DFT results

Formula & Space group & System & Theory & Remark & Result \\
\hline
molybdenite (MoS2) & P63/mmc, hexagonal & complex formed by an interstitial H atom and a missing S atom (H_i–v_S), 2H polytype, experimental lattice constants, charge state +1 & r2SCAN meta-GGA & such values missed their lab check, which had only other elements & initial-state Mo 3d binding-energy shift from the perfect crystal (mean over 3 atoms 2.2 Å from the defect's centre) 0.61 eV; initial-state S 2p binding-energy shift from the perfect crystal (one atom 2.9 Å from the defect's centre) 0.41 eV; initial-state S 2p binding-energy shift from the perfect crystal (mean over 6 atoms 3.1 Å from the defect's centre) 0.44 eV; initial-state S 2p binding-energy shift from the perfect crystal (mean over 3 atoms 3.8 Å from the defect's centre) 0.15 eV; initial-state Mo 3d binding-energy shift from the perfect crystal (mean over 2 atoms 3.8 Å from the defect's centre) 0.42 eV; initial-state S 2p binding-energy shift from the perfect crystal (mean over 5 atoms 4.2 Å from the defect's centre) 0.51 eV \\
decomposition of surface-bound NH3 to surface-bound NH2 and H on Ir(111) with 7.8 coadsorbed Cl atoms per nm² & - & 1.03 nm² surface supercell & harmonic transition-state theory on optB88-vdW//rev-vdW-DF2 & the same calculation in rev-vdW-DF2 missed its lab check on clean surfaces' barriers; the layer rearranges into a higher form than its reference, and a lower one may exist; the search may have missed a lower arrangement of the layer & log10 of the forward rate constant in s⁻¹ (200 °C) -6.2; log10 of the forward rate constant in s⁻¹ (300 °C) -2.7; log10 of the forward rate constant in s⁻¹ (400 °C) -0.3; log10 of the backward rate constant in s⁻¹ (300 °C, per site at unit coverages) 9.3; log10 of the reaction probability per collision from the gas (300 °C, if the layer doesn't block it) -6.4 \\
a single Ta adatom at a close-packed step of Nb(110) & - & - & transition-state theory on PBEsol & the same calculation in r2SCAN+rVV10 missed its lab check on barriers; the prefactor is assumed, and may be tenfold off & rate per path of descending the step by exchange (25 °C) 1.4e+08 s⁻¹; rate per path of descending the step by exchange (100 °C) 8.7e+08 s⁻¹; rate per path of descending the step by exchange (250 °C) 6.9e+09 s⁻¹; rate per path of descending the step by exchange (400 °C) 2.2e+10 s⁻¹ \\
unfunctionalized RuAl(110) & - & ordered monolayer of the thiol C18H38S (R-SH → RS* + ½ H2, R = octadecyl), coverage 5.32 molecules nm⁻², 2 per surface cell & rev-vdW-DF2 & not checked against measurements; r2SCAN+rVV10's magnetism here may be an artefact & reaction energy per molecule (from the uncoated surface and the gas, negative if favourable) -3.40 eV; reaction energy per area (from the uncoated surface and the gas, negative if favourable) -18.1 eV/nm²; work function of the uncoated surface 4.96 eV \\